DFT results

At the DFT-PBEsol level, Sc<sub>5</sub>HfCu<sub>4</sub> in P4/mmm shows a C<sub>33</sub> of 140.7 GPa, a C<sub>44</sub> of 54.14 GPa, a Hill-averaged Poisson ratio of 0.288, a longitudinal sound speed in the polycrystalline material of 4.994 km s⁻¹, an aggregate shear-wave velocity V<sub>S</sub> of 2.724 km s⁻¹ and a θ<sub>D</sub>^el of 347.4 K.
According to SevenNet-0 (machine-learned potential), Mg<sub>3</sub>La<sub>2</sub>LuN<sub>3</sub>O<sub>3</sub> in C2/m (remark: without LO-TO splitting) has a top zone-centre optical mode of 552 cm^-1.
According to AM05, InBiS<sub>2</sub> in R-3m has a density of states within about 0.2 eV of the Fermi energy of 0.139 states/eV per atom.
According to DFT (LDA), FeRhPt in P4/nmm has a density of states within about 0.2 eV of the Fermi energy of 1.144 states/eV per atom, a degree of spin polarisation around E<sub>F</sub> of 12.84 %, a maximum atom-resolved spin moment of 2.490 μB, a magnetocrystalline anisotropy energy (positive for an easy axis) of 0.129 meV per atom, a uniaxial magnetocrystalline anisotropy constant K<sub>u</sub> (positive for easy axis) of 1.547 MJ/m³ and an orbital moment of the most magnetic element of 0.082 μB.
According to DFT-PBEsol, ordered CdS<sub>0.2</sub>Se<sub>0.2</sub>Te<sub>0.6</sub> in R3m has a formation energy per atom of -0.4 eV/atom.
According to DFT (LDA), RbF (rubidium fluoride) in Fm-3m (on the lattice of CsF) has a conduction-band effective mass of 0.48 m0.
According to DFT-PBEsol, MnPb<sub>2</sub> in I4/mcm (remark: not the ground state) has a C<sub>11</sub> of 77.26 GPa, a C<sub>12</sub> of 25.77 GPa, a C<sub>13</sub> of 29.16 GPa, a C<sub>33</sub> of 86.54 GPa, a C<sub>44</sub> of 22.90 GPa and a largest normal-mode wavenumber at the simulation cell's Brillouin-zone center of 164.2 cm^-1.
According to DD-RSH-CAM, BaTiO<sub>3</sub> (barium titanate) in Amm2 has a theoretical lowest direct bandgap of 5.316 eV. Measurements on BaTiO3 (tetragonal, P4mm) find a smallest direct gap of 3.05 eV (single crystal, 298 K, from k^2 extrapolation, optical absorption edge).
At the DFT-HSE06 level, U<sub>2</sub>Ta in P6/mmm shows an atomic volume of 19 Å³ per atom.
According to DFT (LDA), Fe<sub>2</sub>MnPdNi<sub>4</sub> in P4/mmm has a lowest zone-center optical phonon frequency (negative if imaginary) of 142.7 cm^-1.
According to DFT-PBEsol, TlGeBiI<sub>6</sub> in P312 has an atomic volume of 42 Å³ per atom.
At the DFT-PBEsol level, Rb<sub>2</sub>MgMnF<sub>6</sub> in Fm-3m (spins ferromagnetic) shows a Voigt–Reuss–Hill shear modulus of 37.53 GPa, a Hill Young's modulus E<sub>H</sub> of 95.90 GPa, a C<sub>11</sub> of 122.7 GPa, a C<sub>12</sub> of 46.49 GPa, a C<sub>44</sub> of 37.16 GPa and a maximum atom-resolved spin moment of 4.551 μB.
At the DFT-PBEsol level, ordered Hf<sub>0.625</sub>Zr<sub>0.375</sub>N in P2/m (-1.5% biaxial strain in the (001) plane) shows a density of states within about 0.4 eV of the Fermi energy of 0.279 states/eV per atom, a strain energy of 8.382 meV per atom and a mean in-plane stress σ<sub>∥</sub> (positive = tensile) of -7.707 GPa.
According to AM05, Ca<sub>4</sub>H<sub>6</sub>BrCl in C2/m (+1.5% uniaxial strain along [010]) (remark: doubtful) has a conduction-band effective mass of 0.70 m0.
According to DFT-r2SCAN, Pb<sub>3</sub>Sn<sub>2</sub>BeTe<sub>6</sub> in C2/m has an atomic volume of 32 Å³ per atom.
According to DFT-PBEsol, Ba2PtNi3 in R-3m (+1% uniaxial strain along [0001]) has an atomic volume of 18 Å³ per atom.